Simulation summary

* clean W(100), one impact of a neutral 25 eV He atom, incident along the normal, on a line that passes 1.21 Å from W at the top and 1.58 Å from W at the top, slab at 0 K: r2SCAN molecular dynamics (remark: not checked against measurements; the slab is thin for this impact; one trajectory, not a mean) relaxed depth of the remaining He relative to the host's highest atom, positive below 8.4 Å, distance from the He that stays to the nearest W atom (after relaxing) 1.85 Å, broken-bond count in the slab among the atoms that remain, after relaxation 0.00